First-principles data

PBE+D3(BJ) run on PtSnS₄ [P2/m, monoclinic] (remark: doubtful) finished: mean electronic relative permittivity = 12.34, long-wavelength refractive index (mean over directions) = 3.512
DFT-LDA run on rock-salt ZnO [Fm-3m] finished: mean electronic relative permittivity = 5.396, long-wavelength refractive index (mean over directions) = 2.323, birefringence (extraordinary less ordinary index) = 0.000; vs experimental value: ZnO (P63mc): electronic permittivity = 3.7 (optical frequencies), refractive index = 2.02 (average, white pigment); ZnO (zincite, P63mc): size of the birefringence = 0.016 (at 589 nm, uniaxial positive)
r2SCAN meta-GGA run on ordered Cs₀.₂₅Rb₀.₇₅H [Pm3̄m, cubic] finished: mean electronic relative permittivity = 2.699, long-wavelength refractive index (mean over directions) = 1.643, birefringence (extraordinary less ordinary index) = 0.000
DFT (PBEsol) run on lead(II) zirconate (PbZrO₃) [P4mm, tetragonal] finished: mean electronic relative permittivity = 6.140, long-wavelength refractive index (mean over directions) = 2.478, birefringence (extraordinary less ordinary index) = -0.075; vs experimental value: PbZrO3 (Pbam): electronic permittivity = 4.8, refractive index = 2.16 (at 589 nm, least principal value)
DFT (PBEsol) run on disodium metasilicate (Na₂SiO₃) [Cmc2₁, orthorhombic] finished: mean electronic relative permittivity = 2.454, long-wavelength refractive index (mean over directions) = 1.567; vs experimental value: refractive index = 1.52 (298 K, solid)
DFT (PBEsol) run on Cd₃F₂Br₂Cl₂ [Fmmm, orthorhombic] finished: mean electronic relative permittivity = 3.152
PBEsol+D3(BJ)-ATM run on zinc-blende aluminium nitride finished: mean electronic relative permittivity = 4.618; vs experimental value: electronic permittivity = 4.2 (zinc blende)
DFT (PBE) run on Ga₂AlB₃P₆ [Cm, monoclinic] (remark: doubtful) finished: mean electronic relative permittivity = 10.24, long-wavelength refractive index (mean over directions) = 3.201
DFT (PBEsol) run on TiSiC₂ [P6₃mc, hexagonal] (remark: doubtful) finished: mean electronic relative permittivity = 15.02
r2SCAN meta-GGA run on Zn₂BeTe₃ [Imm2, orthorhombic] finished: mean electronic relative permittivity = 7.524, long-wavelength refractive index (mean over directions) = 2.743
DFT (PBEsol) run on Li2BrCl [P4/mmm] finished: mean electronic relative permittivity = 3.307, long-wavelength refractive index (mean over directions) = 1.819, birefringence (extraordinary less ordinary index) = -0.008
DFT-LDA run on YScIn2N4 [Pmm2] finished: mean electronic relative permittivity = 9.660, long-wavelength refractive index (mean over directions) = 3.108